Computed values

At the PBE+D3(BJ) level, a freestanding sheet of WS₂ [#31] (1L) shows an energy of cleavage of 0.56 J m⁻².
At the GGA-PBE level, ZnCl₂ (110) [#122] (d_slab = 6.2 Å) shows a conduction band minimum below the vacuum level of 3.77 eV.
At the GGA-PBEsol level, VSb₂ (101) [#140] (d_slab = 4.2 Å) shows a work function of 4.21 eV.
According to GGA-PBEsol, Si has an isotropic aggregate VP of 8.701 km/s, a polycrystalline shear wave velocity of 5.149 km/s and a Debye temperature derived from elastic moduli of 624.8 K. When it is measured, the longitudinal speed of sound is 8433 m/s, or 8.433 km/s (diamond structure), the transverse speed of sound is 5.84 km/s (approximate, anisotropic) and the Debye temperature is 640 K.
According to r²SCAN, the (001) surface of PtSiS [P213] (11.7 Å film) has a conduction band minimum below the vacuum level of 4.94 eV.
At the PBE+D4 level, BiCu [P63/mmc] (remark: doubtful) shows an average DOS within approximately ±0.4 eV of the Fermi level of 0.420 states/eV per atom.
According to r²SCAN, a neutral rhodium-on-tellurium antisite defect in pyrite-type RhTe₂ (24-atom host supercell, Te-rich regime) has a defect formation enthalpy ΔHf of 3.17 eV.
According to GGA-PBE, Al3InP2Sb2 [Cm] has a cell volume per atom of 26.5 Å3/atom.